Crystal & System & Method & Remark & Result \\
\hline
Gd-doped m-ZrO$_2$ (P21/c), 6.25 cat% Gd, with 1.56% compensating O vacancies & in-plane cell vectors of the polar phase's (001) plane scaled by -3% biaxial strain, own orientation of lowest energy, one special quasi-random Zr$_{30}$Gd$_2$O$_{63}$ cell & r2SCAN+rVV10 & the monoclinic phase is strongly distorted & effective coordination number of gadolinium 6.6; mean bond length of gadolinium atoms 2.278 Å; effective coordination number of zirconium 6.4; mean bond length of zirconium atoms 2.110 Å; effective coordination number of oxygen 3.3; mean bond length of oxygen atoms 2.118 Å \\
(Gd, F)-codoped ZrO$_2$ in the antipolar Pbca structure (3.12% cation and 1.56% anion substitution, respectively) & no applied stress, one SQS realization with cell contents Zr$_{31}$GdO$_{63}$F & r2SCAN+rVV10 & - & effective coordination number of gadolinium 7.0; mean bond length of gadolinium atoms 2.281 Å; effective coordination number of zirconium 6.8; mean bond length of zirconium atoms 2.150 Å; effective coordination number of oxygen 3.4; mean bond length of oxygen atoms 2.150 Å \\
monoclinic (P21/c) HfO2 with Gd on 12.5% of the cation sites and compensating vacancies on 3.12% of the O sites & clamped to the polar phase's (001) plane at 0% biaxial strain, in its own lowest orientation, one quasi-random Hf28Gd4O62 cell & r2SCAN+rVV10 & - & effective coordination number of gadolinium 6.7; mean bond length of gadolinium atoms 2.306 Å; effective coordination number of hafnium 6.5; mean bond length of hafnium atoms 2.119 Å; effective coordination number of oxygen 3.3; mean bond length of oxygen atoms 2.132 Å \\
ZrO$_2$ with the monoclinic P21/c structure and dual cation substitution by Gd (6.25%) and Nb (6.25%) & no applied stress, one SQS realization with cell contents Zr$_{28}$Gd$_2$Nb$_2$O$_{64}$ & r2SCAN+rVV10 & - & effective coordination number of gadolinium 6.8; mean bond length of gadolinium atoms 2.282 Å; effective coordination number of zirconium 6.7; mean bond length of zirconium atoms 2.143 Å; effective coordination number of niobium 6.4; mean bond length of niobium atoms 2.044 Å \\
tetragonal (P42/nmc) Hf0.5Zr0.5O2 with Gd on 12.5% of the cation sites and compensating vacancies on 3.12% of the O sites & clamped to the polar phase's (111) plane at 0% biaxial strain, in its own lowest orientation, one quasi-random Hf14Zr14Gd4O62 cell & r2SCAN+rVV10 & the tetragonal cell is distorted, and is tetragonal only on average; nearer to cubic than to tetragonal & effective coordination number of gadolinium 7.5; mean bond length of gadolinium atoms 2.355 Å; effective coordination number of hafnium 6.6; mean bond length of hafnium atoms 2.134 Å; effective coordination number of zirconium 6.9; mean bond length of zirconium atoms 2.168 Å \\
Gd,Nb-codoped polar orthorhombic ZrO$_2$ (Pca2₁) with 3.12% Gd and 3.12% Nb on the cation sites & no applied stress, one SQS realization with cell contents Zr$_{30}$GdNbO$_{64}$ & r2SCAN+rVV10 & - & effective coordination number of gadolinium 6.8; mean bond length of gadolinium atoms 2.291 Å; effective coordination number of zirconium 6.7; mean bond length of zirconium atoms 2.146 Å; effective coordination number of niobium 6.4; mean bond length of niobium atoms 2.044 Å \\
monoclinic ZrO$_2$ of space group P21/c doped with Gd (12.5% of cation sites) and Ge (6.25% of cation sites), compensated by vacancies on 3.12% of O sites & no applied stress, one SQS realization with cell contents Zr$_{26}$Gd$_4$Ge$_2$O$_{62}$ & r2SCAN+rVV10 & - & effective coordination number of gadolinium 6.4; mean bond length of gadolinium atoms 2.290 Å; effective coordination number of zirconium 6.3; mean bond length of zirconium atoms 2.128 Å; effective coordination number of germanium 5.7; mean bond length of germanium atoms 1.906 Å \\
charge-compensated Gd/Sc co-doped polar orthorhombic ZrO$_2$ (Pca2_1) with Gd on 6.25% and Sc on 6.25% of cation sites and vacancies on 3.12% of O sites & no applied stress, one SQS realization with cell contents Zr$_{28}$Gd$_2$Sc$_2$O$_{62}$ & r2SCAN+rVV10 & a more distorted form of the stress-free polar phase is lower & effective coordination number of gadolinium 6.7; mean bond length of gadolinium atoms 2.315 Å; effective coordination number of zirconium 6.5; mean bond length of zirconium atoms 2.140 Å; effective coordination number of scandium 6.1; mean bond length of scandium atoms 2.125 Å \\
rutile-structured TiO$_2$ with 1 gadolinium substituted for titanium and 1 interstitially incorporated hydrogen per 8 formula units & lowest in energy of the arrangements tried, cell shape and volume relaxed, space group P1 & r2SCAN+rVV10 & not checked against measurements & Gd effective coordination number 5.9; maximum displacement d$_{max}$ of Gd from its ideal site 0.22 Å; maximum displacement d$_{max}$ of O from its ideal site 0.40 Å; avg. bond distance for H 0.978 Å; minimum bond length around H 0.978 Å; H effective coordination number 1 \\
Gd-doped anatase TiO$_2$ with 2 Gd substituting for Ti and 1 oxygen vacancy per 12 formula units & lowest in energy of the arrangements tried, cell shape and volume relaxed, space group P1 & r2SCAN+rVV10 & not checked against measurements; the anatase cell is partly reconstructed & Gd effective coordination number 6.8; maximum displacement d$_{max}$ of Gd from its ideal site 0.86 Å; maximum displacement d$_{max}$ of O from its ideal site 1.33 Å \\
HfO$_2$:Gd (Pca2₁, 12.5% cation-site substitution, 3.12% of O sites vacant for charge balance) & no applied stress, one SQS realization with cell contents Hf$_{28}$Gd$_4$O$_{62}$ & r2SCAN+rVV10 & - & effective coordination number of gadolinium 6.8; mean bond length of gadolinium atoms 2.317 Å; effective coordination number of hafnium 6.5; mean bond length of hafnium atoms 2.125 Å; effective coordination number of oxygen 3.3; mean bond length of oxygen atoms 2.138 Å \\
Hf$_{0.5}$Zr$_{0.5}$O$_2$:Gd (Pca2₁, 6.25% cation-site substitution, 1.56% of O sites vacant for charge balance) & in-plane cell vectors of the polar phase's (111) plane scaled by +2% biaxial strain, own orientation of lowest energy, one special quasi-random Hf$_{15}$Zr$_{15}$Gd$_2$O$_{63}$ cell & r2SCAN+rVV10 & - & effective coordination number of gadolinium 6.4; mean bond length of gadolinium atoms 2.312 Å; effective coordination number of hafnium 6.6; mean bond length of hafnium atoms 2.141 Å; effective coordination number of zirconium 6.5; mean bond length of zirconium atoms 2.149 Å \\
antipolar orthorhombic ZrO$_2$ (Pbca) with 3.12 cat.% Gd, 3.12 cat.% Ga and charge-compensating oxygen vacancies (1.56% of O sites) & no applied stress, one SQS realization with cell contents Zr$_{30}$GdGaO$_{63}$ & r2SCAN+rVV10 & - & effective coordination number of gadolinium 6.9; mean bond length of gadolinium atoms 2.306 Å; effective coordination number of zirconium 6.7; mean bond length of zirconium atoms 2.146 Å; effective coordination number of gallium 4.9; mean bond length of gallium atoms 1.966 Å \\
antipolar orthorhombic Hf$_{0.5}$Zr$_{0.5}$O$_2$ (Pbca) with 3.12 cat.% Y, 3.12 cat.% Gd and charge-compensating oxygen vacancies (1.56% of O sites) & no applied stress, one SQS realization with cell contents Hf$_{15}$Zr$_{15}$YGdO$_{63}$ & r2SCAN+rVV10 & - & effective coordination number of gadolinium 6.0; mean bond length of gadolinium atoms 2.288 Å; effective coordination number of oxygen 3.4; mean bond length of oxygen atoms 2.143 Å \\
Hf$_{0.5}$Zr$_{0.5}$O$_2$:Gd (Pca2₁, 6.25% cation-site substitution, 1.56% of O sites vacant for charge balance) & no applied stress, one SQS realization with cell contents Hf$_{15}$Zr$_{15}$Gd$_2$O$_{63}$ & r2SCAN+rVV10 & - & effective coordination number of gadolinium 6.4; mean bond length of gadolinium atoms 2.294 Å; effective coordination number of hafnium 6.7; mean bond length of hafnium atoms 2.132 Å; effective coordination number of zirconium 6.6; mean bond length of zirconium atoms 2.142 Å \\
tetragonal (P42/nmc) Hf$_{0.5}$Zr$_{0.5}$O$_2$ co-doped with Gd on 12.5% and Ti on 6.25% of the cation sites, with compensating vacancies on 3.12% of the O sites & no applied stress, one SQS realization with cell contents Hf$_{13}$Zr$_{13}$Gd$_4$Ti$_2$O$_{62}$ & r2SCAN+rVV10 & the tetragonal cell is distorted, and is tetragonal only on average & effective coordination number of gadolinium 7.4; mean bond length of gadolinium atoms 2.337 Å; effective coordination number of hafnium 6.8; mean bond length of hafnium atoms 2.141 Å; effective coordination number of zirconium 6.5; mean bond length of zirconium atoms 2.143 Å \\
antipolar orthorhombic (Pbca) HfO2 with Gd on 6.25% of the cation sites, Ti on 3.12% of the cation sites and compensating vacancies on 1.56% of the O sites & stress-free, one quasi-random Hf29Gd2TiO63 cell & r2SCAN+rVV10 & - & effective coordination number of gadolinium 6.8; mean bond length of gadolinium atoms 2.295 Å; effective coordination number of hafnium 6.7; mean bond length of hafnium atoms 2.129 Å; effective coordination number of titanium 5.6; mean bond length of titanium atoms 1.965 Å \\
Gd,Ta-codoped polar orthorhombic Hf$_{0.5}$Zr$_{0.5}$O$_2$ (Pca2₁) with 6.25% Gd and 6.25% Ta on the cation sites & no applied stress, one SQS realization with cell contents Hf$_{14}$Zr$_{14}$Gd$_2$Ta$_2$O$_{64}$ & r2SCAN+rVV10 & - & effective coordination number of gadolinium 6.8; mean bond length of gadolinium atoms 2.288 Å; effective coordination number of hafnium 6.7; mean bond length of hafnium atoms 2.133 Å; effective coordination number of zirconium 6.7; mean bond length of zirconium atoms 2.146 Å \\
HfO$_2$ with the monoclinic P21/c structure and dual cation substitution by Gd (3.12%) and Nb (3.12%) & no applied stress, one SQS realization with cell contents Hf$_{30}$GdNbO$_{64}$ & r2SCAN+rVV10 & - & effective coordination number of gadolinium 6.8; mean bond length of gadolinium atoms 2.273 Å; effective coordination number of hafnium 6.7; mean bond length of hafnium atoms 2.127 Å; effective coordination number of niobium 6.4; mean bond length of niobium atoms 2.043 Å \\